Crystal, Case, Theory, Remark, "F binding energy (positive if bound) relative to interstitial F 2.7 Å into amorphous Al2SiO5, Fermi level at the CBM of GaN [eV]"
V_O–F complex near the Al2SiO5/GaN(0001) interface, "1.1 Å inside the a-Al2SiO5 layer, measured from interface 2 with the N-face (000-1) of GaN", HSE06, one site in one model; not checked against measurements, 0.34